{"formula": "FeRu3Al4", "sg": "P4/mmm", "xc": "DFT (r2SCAN)", "DOS near EF (about ±0.2 eV) [states/eV per atom]": 0.528, "near-EF spin polarization [%]": -9.57, "largest single-site spin moment (m_max) [μB]": 2.407}
{"formula": "ZrTi2Se6", "sg": "P-3m1", "case": "-3.6% uniaxial strain along [1-100]", "xc": "r²SCAN+D3(BJ)", "DOS near EF (about ±0.2 eV) [states/eV per atom]": 0.186, "strain energy [meV atom⁻¹]": 10.10, "applied uniaxial stress (σ > 0 for tension) [GPa]": -3.993}
{"formula": "GaSrN", "sg": "P4/nmm, tetragonal", "xc": "vdW-DF3-opt2", "DOS near EF (about ±0.2 eV) [states/eV per atom]": 0.169}
{"formula": "MoTaS3Te", "sg": "P3m1, trigonal", "case": "+1% (0001) biaxial strain", "xc": "OFR2", "DOS near EF (about ±0.2 eV) [states/eV per atom]": 0.332, "near-EF spin polarization [%]": -9.02, "largest single-site spin moment (m_max) [μB]": 0.379}
{"formula": "L12 Rh3V", "case": "ε_[111] = -0.75%, uniaxial", "xc": "OFR2", "DOS near EF (about ±0.2 eV) [states/eV per atom]": 0.570, "average electron speed at the Fermi level [10⁵ m/s]": 4.970, "strain energy [meV atom⁻¹]": 1.251, "applied uniaxial stress (σ > 0 for tension) [GPa]": -3.950}
{"formula": "NbRh", "sg": "P4/mmm", "case": "+2.4% shear strain between [100] and [001]", "xc": "SCAN", "DOS near EF (about ±0.2 eV) [states/eV per atom]": 0.772, "average electron speed at the Fermi level [10⁵ m/s]": 6.365, "strain energy [meV atom⁻¹]": 2.847, "shearing stress [GPa]": 2.443}
{"formula": "InGaSbP", "sg": "P4/nmm", "case": "on the lattice of InGaSbAs", "xc": "HISS", "remark": "doubtful", "DOS near EF (about ±0.2 eV) [states/eV per atom]": 0.319}
{"formula": "CoAu7", "sg": "Fm-3m, cubic", "xc": "hybrid DFT (HSE06)", "remark": "not the ground state", "DOS near EF (about ±0.2 eV) [states/eV per atom]": 0.270, "near-EF spin polarization [%]": 0.03, "largest single-site spin moment (m_max) [μB]": 2.112}